amorphous In-Ga oxide (In:Ga = 1:5), Ga atom (neighbours O at 1.85, 1.86, 1.89, 1.91 and 2.05 Å; nearest metal Ga at 2.79 Å; 2.59 Å from the defect) at interstitial H (charge +1; as a hydroxyl; nearest metals Ga at 2.3 Å, Ga at 2.6 Å, Ga at 2.8 Å, Ga at 2.8 Å and Ga at 2.8 Å) by LAK ΔSCF on r2SCAN geometries (remark: not checked against measurements; a learned potential made the glass; without the cell's charged background, about 0.2 eV higher per unit of positive charge) → Ga 2p XPS binding energy shift vs. the mean over Ga atoms in the defect-free film 0.35 eV
amorphous 3:1:2 indium-gallium-zinc oxide, Ga atom (neighbours O at 1.86, 1.91, 1.98 and 2.13 Å; H at 1.66 Å; nearest metal Zn at 3.15 Å; 1.66 Å from the defect) at an O vacancy holding two H (charge 0; as two H on metals; the missing O was bonded to 2 In, 1 Ga and 1 Zn; nearest metals In at 2.0 Å, In at 2.2 Å, Ga at 2.3 Å, Zn at 2.8 Å and Ga at 3.3 Å) by LAK ΔSCF on r2SCAN geometries (remark: not checked against measurements; a learned potential made the glass; includes a lasting rearrangement of the glass) → Ga 2p XPS binding energy shift vs. the mean over Ga atoms in the defect-free film 0.04 eV
a-Al2O3 on a-InGaZnO4, Ga atom (bonded to 5 O at 1.85 to 2.03 Å; 3.6 Å from the defect's centre; 2.3 Å into the amorphous InGaZnO4 from the interface) at Sn on Ga's site with added H (charge +2; 1.1 Å into the amorphous InGaZnO4 from the interface) in a stack by PBEsol ΔSCF on HSE06 geometries (remark: atoms' shifts narrowly missed their lab check; one small model of the interface; includes a wider rearrangement of the stack) → Ga 2p chemical shift relative to the same atom in the absence of the defect 0.50 eV, initial-state Ga 2p binding energy shift relative to the same atom in the defect-free structure 0.52 eV, final-state contribution to the Ga 2p core-level shift relative to the same atom without the defect -0.02 eV
amorphous Ga-Zn oxide (Ga:Zn = 5:1), Ga atom (neighbours O at 1.94, 1.95, 2.06 and 2.12 Å; H at 1.53 Å; nearest metal Ga at 3.06 Å; 1.53 Å from the defect) at an O vacancy holding two H (charge 0; as two H on metals; the missing O was bonded to 3 Ga; nearest metals Ga at 1.9 Å, Ga at 2.1 Å, Ga at 2.6 Å, Ga at 3.0 Å and Ga at 3.4 Å) by LAK ΔSCF on r2SCAN geometries (remark: not checked against measurements; a learned potential made the glass) → Ga 2p XPS binding energy shift vs. the mean over Ga atoms in the defect-free film -0.48 eV
amorphous 1:2:1 indium-gallium-zinc oxide, Ga atom (with a share of the trapped electrons; neighbours O at 1.96, 1.98 and 2.01 Å; H at 1.76 Å; nearest metal Ga at 2.43 Å; 1.36 Å from the defect) at an O vacancy holding one H (charge -1; as H on metal; the missing O was bonded to 2 Ga and 1 Zn; nearest metals Ga at 1.4 Å, Ga at 2.1 Å, Zn at 2.6 Å, Ga at 2.9 Å and Ga at 3.1 Å) by r2SCAN ΔSCF (remark: not checked against measurements; a learned potential made the glass; it may ionize in a larger cell; metals trap two of the electrons, and in HSE06 such forms are almost never as stable as charge +1; without the cell's charged background, about 0.2 eV higher per unit of positive charge) → Ga 2p XPS binding energy shift vs. the mean over Ga atoms in the defect-free film -0.52 eV
amorphous In-Ga-Zn oxide (In:Ga:Zn = 1:4:1), Ga atom (neighbours O at 1.79, 1.81 and 1.86 Å; H at 1.71 Å; nearest metal Zn at 3.05 Å; 1.71 Å from the defect) at an O vacancy holding one H (charge +1; as H on metal; the missing O was bonded to 1 In, 1 Ga and 1 Zn; nearest metals Ga at 1.9 Å, In at 2.1 Å, Zn at 2.2 Å, Ga at 3.5 Å and Zn at 3.6 Å) by LAK ΔSCF on r2SCAN geometries (remark: not checked against measurements; a learned potential made the glass; without the cell's charged background, about 0.2 eV higher per unit of positive charge) → Ga 2p XPS binding energy shift vs. the mean over Ga atoms in the defect-free film 0.05 eV
Al2SiO5 film on the GaN(0001) substrate, Ga atom (bonded to 1 O at 1.91 Å and 3 N at 1.92 to 1.96 Å; bonded to the added O; 1.6 Å into the GaN from the interface at the N face (000-1) of GaN) at an N dangling bond (backed by three Ga) with O in place of the N (charge 0; 1.2 Å into the GaN from the interface at the N face (000-1) of GaN) in a stack by HSE06 ΔSCF (remark: atoms' shifts narrowly missed their lab check; one small model of the interface) → Ga 2p core-level shift relative to the mean binding energy inside defect-free GaN 0.35 eV
amorphous 2:1:1 indium-gallium-zinc oxide, Ga atom (with a share of the trapped electrons; neighbours O at 1.84, 1.96 and 2.04 Å; nearest metal In at 2.66 Å; 1.62 Å from the defect) at an O vacancy with one H 3.4 Å away (charge -1; as H on metal; the missing O was bonded to 3 In and 1 Zn; the metals nearest to the vacant site are Ga at 1.6 Å, In at 1.7 Å, In at 2.4 Å, Zn at 3.0 Å and In at 3.6 Å) by r2SCAN ΔSCF (remark: not checked against measurements; a learned potential made the glass; metals trap two of the electrons, and in HSE06 such forms are almost never as stable as charge +1; without the cell's charged background, about 0.2 eV higher per unit of positive charge) → Ga 2p XPS binding energy shift vs. the mean over Ga atoms in the defect-free film -0.31 eV